First-principles data

Within HSE06, the V_O-Sc_Zr complex in monoclinic zirconium oxide (P2₁/c) (charge +2, spin 1/2, on the O site with 3 Zr at a mean 2.09 Å, about C1 symmetry, nucleus: Zr with 7 O at 2.03 to 2.27 Å, 2.22 Å from the atom with the most spin) is found to have a Voronoi spin population of the atom of -0.009 electrons, a spin-up minus spin-down s occupation in the atom's PAW sphere of -0.002 electrons and a d-projected spin magnetization within the atom's PAW sphere of -0.008 electrons.
Within r2SCAN on HSE06 geometries, the Se_Si-Au_Si complex in elemental silicon (charge +2, spin 1/2, about Cs symmetry, nucleus: Se with 3 Si at 2.43 Å and 1 Au at 2.71 Å, part of the defect, 4.18 Å from the atom with the most spin) is found to have a Voronoi spin population of the atom of 0.008 electrons.
The Sc_Hf-Nb_Hf complex in m-hafnium dioxide (charge +1, spin 1/2, about C1 symmetry, nucleus: Hf with 7 O at 2.03 to 2.23 Å, 2.15 Å from the atom with the most spin) was studied in HSE06, where its Voronoi spin population of the atom equals -0.012 electrons, its spin-up minus spin-down s occupation in the atom's PAW sphere equals -0.001 electrons, its p-orbital spin population in the atom's PAW sphere equals -0.001 electrons and its d-projected spin magnetization within the atom's PAW sphere equals -0.013 electrons.
B on C's site next to B on C's site in C (Fd-3m) (charge -1, spin 1/2, about D3d symmetry, nucleus: C with 4 C at 1.53 to 1.55 Å, 2.54 Å from the atom with the most spin, mean of 12 alike) was studied in r2SCAN on HSE06 geometries, where its Voronoi spin population of the atom equals 0.002 electrons.
In on Ga's site next to a vacancy of Ga in wurtzite GaN (P63mc) (charge -1, spin 1, about Cs symmetry, nucleus: Ga with 4 N at 1.92 to 1.95 Å, 1.93 Å from the atom with the most spin, mean of 2 alike) was studied in PBEsol on HSE06 geometries, where its Voronoi spin population of the atom equals 0.001 electrons.
Within DD-PBE0 on HSE06 geometries, the Hᵢ-N_P complex in indium(III) phosphide (charge 0, spin 1/2, about C3v symmetry, nucleus: P with 4 In at 2.55 to 2.56 Å, 6.34 Å from the atom with the most spin, mean of 3 alike) is found to have a Voronoi spin population of the atom of 0.017 electrons.
Within HSE06, the Hᵢ-V_Ga complex in gallium(III) phosphide (charge -1, spin 1/2, about Cs symmetry, nucleus: P with 3 Ga at 2.35 to 2.36 Å, with the most spin) is found to have a Voronoi spin population of the atom of 0.599 electrons, a spin-up minus spin-down s occupation in the atom's PAW sphere of 0.025 electrons, a p-orbital spin population in the atom's PAW sphere of 0.322 electrons and a d-projected spin magnetization within the atom's PAW sphere of -0.001 electrons.
A Tc_Sn center in rutile stannic oxide (charge +2, spin 1/2, about D2h symmetry, nucleus: Sn with 6 O at 2.04 to 2.17 Å, 3.76 Å from the atom with the most spin, mean of 4 alike) was studied in DD-PBE0 on HSE06 geometries, where its Voronoi spin population of the atom equals 0.003 electrons.
Within HSE06, a Mn_Hf center in zircon-type hafnium orthosilicate (charge -2, spin 5/2, about D2d symmetry, nucleus: Si with 4 O at 1.60 to 1.64 Å, 3.61 Å from the atom with the most spin, mean of 4 alike) is found to have a Voronoi spin population of the atom of 0.004 electrons, a spin-up minus spin-down s occupation in the atom's PAW sphere of 0.001 electrons, a p-orbital spin population in the atom's PAW sphere of 0.002 electrons and a d-projected spin magnetization within the atom's PAW sphere of 0.001 electrons.
Within HSE06, the Ta_Hf-La_Hf complex in hafnium zirconate (Pc) (polar orthorhombic phase, Hf and Zr in alternate (001) planes, charge +1, spin 1/2, about C1 symmetry, nucleus: Ta with 7 O at 1.87 to 2.27 Å, part of the defect, 3.75 Å from the atom with the most spin) (remark: a lower, rearranged state exists) is found to have a Voronoi spin population of the atom of 0.000 electrons.
The Ti_Si-P_C complex in 4H-carborundum (P6₃mc) (4H polytype, charge 0, spin 1/2, on the quasi-cubic site of C and the quasi-cubic site of Si, about Cs symmetry, nucleus: Ti with 4 C at 1.97 to 2.40 Å, 1 P at 2.36 Å and 1 Si at 2.63 Å, part of the defect and with the most spin) was studied in HSE06 (remark: not fully relaxed), where its Voronoi spin population of the atom equals 0.720 electrons, its spin-up minus spin-down s occupation in the atom's PAW sphere equals 0.006 electrons, its p-orbital spin population in the atom's PAW sphere equals 0.005 electrons and its d-projected spin magnetization within the atom's PAW sphere equals 0.657 electrons.
Within PBEsol on HSE06 geometries, Zr on Al's site next to a vacancy of N in wurtzite AlN (P63mc) (charge 0, spin 1, about Cs symmetry, nucleus: Al with 4 N at 1.88 to 1.90 Å, 3.31 Å from the atom with the most spin, mean of 2 alike) is found to have a Voronoi spin population of the atom of 0.004 electrons.